Computed values

r2SCAN+rVV10 gives one He atom in amorphous Ta3N5 (at one cell's bottleneck, in a ring of 4 Ta and 4 N atoms, centred 1.82 Å from the nearest atom of the undisturbed glass, closest contact He to N 2.04 Å) (remark: not checked against measurements; a learned potential made the glass) a permeation activation energy EP (maximum along the most favorable pathway through the glass, measured from the free gas) of 1.74 eV, a migration energy Em (deepest site to the peak of the lowest-barrier path across the glass) of 1.52 eV and a zero-point energy correction to the permeation barrier of 0.08 eV.
r2SCAN on r2SCAN+rVV10 geometries gives one NO molecule in organosilicate glass (SiCOH) with CH3/Si = 1 (Si22C22O33H66 model) (at one cell's bottleneck, centred 1.91 Å from the nearest atom of the undisturbed glass, closest contact O to H 2.50 Å) (remark: not checked against measurements; the glass is a bond-switching model; the search can miss sites where the gas takes an electron or reacts; the top is approximate, as no saddle converged) a permeation activation energy EP (maximum along the most favorable pathway through the glass, measured from the free gas) of 0.17 eV and a migration energy Em (deepest site to the peak of the lowest-barrier path across the glass) of 0.26 eV.
rev-vdW-DF2 on r2SCAN+rVV10 geometries gives one CO2 molecule in amorphous GeS2 (remark: not checked against measurements; a learned potential made the glass; in some cells the barrier is only a lower bound for its path) a median permeation barrier over 5 cells (highest point on the lowest-barrier path through the glass, relative to the free gas) of 0.38 eV.
r2SCAN+rVV10 gives one Kr atom in amorphous GeSe2 network (at one cell's bottleneck, centred 2.32 Å from the nearest atom of the undisturbed glass, closest contact Kr to Se 3.37 Å) (remark: not checked against measurements; a learned potential made the glass) a permeation activation energy EP (maximum along the most favorable pathway through the glass, measured from the free gas) of 0.78 eV, a migration energy Em (deepest site to the peak of the lowest-barrier path across the glass) of 1.05 eV and a zero-point energy correction to the permeation barrier of 0.01 eV.
r2SCAN on r2SCAN+rVV10 geometries predicts that one HF molecule in amorphous Si40O70 cell representing SiOₓ at x = 1.75 (at one cell's bottleneck, centred 2.72 Å from the nearest atom of the undisturbed glass, closest contact H to O 2.05 Å) (remark: not checked against measurements; the glass is a bond-switching model) has a permeation activation energy EP (maximum along the most favorable pathway through the glass, measured from the free gas) of -0.11 eV and a migration energy Em (deepest site to the peak of the lowest-barrier path across the glass) of 0.41 eV.
rev-vdW-DF2 on r2SCAN+rVV10 geometries gives one Ar atom in amorphous MgSiO3 network (at one cell's bottleneck, in a ring of 2 Mg, 4 Si and 6 O atoms, centred 1.75 Å from the nearest atom of the undisturbed glass, closest contact Ar to O 2.41 Å) (remark: not checked against measurements; a learned potential made the glass) a permeation activation energy EP (maximum along the most favorable pathway through the glass, measured from the free gas) of 3.56 eV and a migration energy Em (deepest site to the peak of the lowest-barrier path across the glass) of 2.69 eV.
r2SCAN on r2SCAN+rVV10 geometries predicts that one NO molecule in amorphous SiO2 of ordinary density, built by bond switching (at one cell's bottleneck, in a ring of 7 Si and 7 O atoms, centred 2.37 Å from the nearest atom of the undisturbed glass, closest contact N to O 2.50 Å) (remark: not checked against measurements; the glass is a bond-switching model; the search can miss sites where the gas takes an electron or reacts; one of the path's saddles is unconfirmed, so the barrier may be too low) has a permeation activation energy EP (maximum along the most favorable pathway through the glass, measured from the free gas) of 0.51 eV and a migration energy Em (deepest site to the peak of the lowest-barrier path across the glass) of 0.64 eV.
r2SCAN on r2SCAN+rVV10 geometries gives one triplet O2 molecule in borophosphosilicate glass (BPSG) with 3 B and 2 P atoms per 14 Si atoms (Si28B6P4O75 cell) (at one cell's bottleneck, in a ring of 5 Si, 3 B, 2 P and 10 O atoms, centred 2.05 Å from the nearest atom of the undisturbed glass, closest contact O to B 2.48 Å) (remark: not checked against measurements; the glass is a bond-switching model; the search can miss sites where the gas takes an electron or reacts) a permeation activation energy EP (maximum along the most favorable pathway through the glass, measured from the free gas) of 0.95 eV and a migration energy Em (deepest site to the peak of the lowest-barrier path across the glass) of 1.02 eV.
r2SCAN+rVV10 gives one HCl molecule in amorphous TiSi2O6 network (at one cell's bottleneck, in a ring of 1 Ti, 7 Si and 8 O atoms, centred 1.75 Å from the nearest atom of the undisturbed glass, closest contact H to O 1.73 Å) (remark: not checked against measurements; a learned potential made the glass; for the intact gas, which may also react with the glass) a permeation activation energy EP (maximum along the most favorable pathway through the glass, measured from the free gas) of 1.24 eV, a migration energy Em (deepest site to the peak of the lowest-barrier path across the glass) of 1.82 eV and a zero-point energy correction to the permeation barrier of 0.07 eV.
r2SCAN+rVV10 predicts that one Ar atom in amorphous ZrSiO4 (at one cell's bottleneck, in a ring of 3 Zr, 3 Si and 6 O atoms, centred 0.77 Å from the nearest atom of the undisturbed glass, closest contact Ar to O 2.54 Å) (remark: not checked against measurements; a learned potential made the glass; bonds of the glass change) has a permeation activation energy EP (maximum along the most favorable pathway through the glass, measured from the free gas) of 3.90 eV, a migration energy Em (deepest site to the peak of the lowest-barrier path across the glass) of 3.44 eV and a zero-point energy correction to the permeation barrier of 0.03 eV.
PBE0-D3(BJ) on r2SCAN+rVV10 geometries predicts that one Ne atom in amorphous SnO2 network (at one cell's bottleneck, in a ring of 6 Sn and 6 O atoms, centred 1.53 Å from the nearest atom of the undisturbed glass, closest contact Ne to O 2.14 Å) (remark: not checked against measurements; a learned potential made the glass; bonds of the glass change) has a permeation activation energy EP (maximum along the most favorable pathway through the glass, measured from the free gas) of 2.67 eV and a migration energy Em (deepest site to the peak of the lowest-barrier path across the glass) of 2.69 eV.
rev-vdW-DF2 on r2SCAN+rVV10 geometries predicts that one N2 molecule in amorphous Nb2O5 network (at one cell's bottleneck, in a ring of 6 Nb and 6 O atoms, centred 1.72 Å from the nearest atom of the undisturbed glass, closest contact N to O 2.41 Å) (remark: not checked against measurements; a learned potential made the glass) has a permeation activation energy EP (maximum along the most favorable pathway through the glass, measured from the free gas) of 1.92 eV and a migration energy Em (deepest site to the peak of the lowest-barrier path across the glass) of 1.82 eV.